DFT results

| compound | space group | case | method | remark | result |
|---|---|---|---|---|---|
| Ca2ScPt4Si3 | C222, #21 | neutral Si on the Pt site (Si_Pt) (site 2 of 3), 30-atom supercell | r2SCAN-L | - | electronic density of states near the Fermi level (within about 0.4 eV) 0.515 states/eV per atom |
| BaCo3NiO8 | R-3m | - | HISS | - | calculated widest gap in the density of states around E_F 1.161 eV; maximum site-projected spin moment 0.219 Bohr magnetons |
| Hf2ZrTi5N8 | R3m, #160 | - | r2SCAN+SOC | - | electronic density of states near the Fermi level (within about 0.4 eV) 0.382 states/eV per atom |
| MoSiGe | I4mm | - | PBEsol+DMFT | - | largest long-lived d-shell local moment in the paramagnetic state 0.058 Bohr magnetons; largest instantaneous d-shell magnetic moment 1.686 Bohr magnetons; quasiparticle mass renormalization 1.059 |
| Au2AlGaS4 | I222, #23 | - | HSE06+D3 | - | shear modulus (VRH average) 15.15 GPa; VRH-averaged elastic modulus E 37.69 GPa; energy relative to the composition-weighted average of AuAlS2 and AuGaS2 in their Ibam forms 1.854 meV per atom; ν_VRH 0.244 |
| BaSiF6 | Fm-3m, #225 | (110) slab, d_slab = 6.0 Å | rev-vdW-DF2 | - | E_surf 0.5 J/m² |
| SrPbSe2 | R-3m, #166 | (11-20) slab, d_slab = 6.5 Å | GGA-PBEsol | - | ionization potential (IP) 3.9 eV |
| Ca2YPt9 | C2/m, #12 | Ca-site Hf (Hf_Ca), 1/6 substitution | r²SCAN | - | energy of substitution 0.7 eV |
| Ta5Mo4 | I4/mmm, #139 | (110) slab, d_slab = 13.6 Å | r2SCAN+SOC | doubtful: it includes the strain energy of another functional's geometry | E_surf 2.8 J/m² |
| InSnSb | P63mc | (11-20) surface, 8.5 Å film | PET-MAD-S 1.6 (machine-learned potential) | - | E_surf 0.4 J/m² |
| Ca2TaPt3Ge4 | C222 | Sb substituting for Ge (site 3 of 3), 1 in 12 | r2SCAN+SOC | - | electronic density of states near the Fermi level (within about 0.4 eV) 0.399 states/eV per atom |
| ScRhCoIn | F-43m, #216 | In-site Ag (Ag_In), 1/8 substitution | GGA-PBEsol | - | electronic density of states near the Fermi level (within about 0.4 eV) 0.611 states/eV per atom |